Computed values

Task: estimate the scalar-relativistic LDA result for the cadmium–tantalum neutral-atom pair in isolation (lowest-energy state found, with respect to the isolated atoms) (remark: not checked against measurements).
Answer: E_int at R = 0.4 Å 7821.3 eV, E_int at R = 0.45 Å 5393.0 eV, E_int at R = 0.5 Å 3809.8 eV, E_int at R = 0.6 Å 2054.2 eV, E_int at R = 0.7 Å 1173.1 eV and E_int at R = 0.8 Å 684.9 eV

Task: estimate the scalar-relativistic ωB97M-V result for the sodium–selenium neutral-atom pair in isolation (lowest-energy state found, with respect to the isolated atoms) (remark: not checked against measurements).
Answer: E_int at R = 0.5 Å 763.6 eV, E_int at R = 0.6 Å 448.7 eV, E_int at R = 0.7 Å 265.1 eV, E_int at R = 0.8 Å 156.9 eV, E_int at R = 0.9 Å 95.64 eV and E_int at R = 1 Å 60.49 eV

Task: estimate the scalar-relativistic Hartree-Fock result for an isolated pair of neutral Ar and Se atoms (lowest electronic state found, relative to the separate atoms) (remark: not checked against measurements).
Answer: E_int at R = 0.2 Å 11303.9 eV, E_int at R = 0.25 Å 6917.0 eV, E_int at R = 0.3 Å 4488.9 eV, E_int at R = 0.35 Å 3080.0 eV, E_int at R = 0.4 Å 2217.2 eV and E_int at R = 0.45 Å 1635.4 eV

Task: estimate the scalar-relativistic MP2 result for an isolated pair of neutral Ni and Mo atoms (lowest electronic state found, relative to the separate atoms) (remark: not checked against measurements).
Answer: E_int at R = 0.3 Å 7609.4 eV, E_int at R = 0.35 Å 5103.1 eV, E_int at R = 0.4 Å 3549.8 eV, E_int at R = 0.45 Å 2526.6 eV, E_int at R = 0.5 Å 1849.2 eV and E_int at R = 0.6 Å 1013.1 eV

Task: estimate the scalar-relativistic LDA result for the cadmium–iodine neutral-atom pair in isolation (lowest-energy state found, with respect to the isolated atoms) (remark: not checked against measurements).
Answer: E_int at R = 2.4 Å -1.380 eV and E_int at R = 2.6 Å -1.666 eV

Q: What does scalar-relativistic PBE0 give for an isolated pair of neutral Cl and Sc atoms (lowest electronic state found, relative to the separate atoms) (remark: not checked against measurements)?
A: The E_int at R = 1 Å is 78.42 eV, the E_int at R = 1.1 Å is 52.19 eV, the E_int at R = 1.2 Å is 34.97 eV, the E_int at R = 1.3 Å is 22.14 eV, the E_int at R = 1.4 Å is 13.31 eV and the E_int at R = 1.5 Å is 7.144 eV.

Task: estimate the scalar-relativistic CCSD(T) result for an isolated pair of neutral Pd and Sn atoms (lowest electronic state found, relative to the separate atoms) (remark: not checked against measurements).
Answer: E_int at R = 0.7 Å 1068.8 eV, E_int at R = 0.8 Å 638.3 eV, E_int at R = 0.9 Å 401.1 eV, E_int at R = 1 Å 258.4 eV, E_int at R = 1.1 Å 168.4 eV and E_int at R = 1.2 Å 109.2 eV

Task: estimate the scalar-relativistic CCSD(T) result for an isolated pair of neutral Co atoms (lowest electronic state found, relative to the separate atoms) (remark: not checked against measurements).
Answer: E_int at R = 1.2 Å 22.39 eV, E_int at R = 1.3 Å 13.00 eV, E_int at R = 1.4 Å 7.667 eV, E_int at R = 1.5 Å 4.022 eV, E_int at R = 1.6 Å 1.869 eV and E_int at R = 1.8 Å 0.037 eV